Calculated properties

Within r2SCAN meta-GGA, Cl at the Σ7 (0001) twist grain boundary in hcp Ru (solute concentration at the boundary of 1 atom/1.33 nm²) (remark: not checked against measurements) is found to have an E(solute at its as-cleaved free-surface site) − E(solute on a substitutional site in bulk Ru) of -4.78 eV.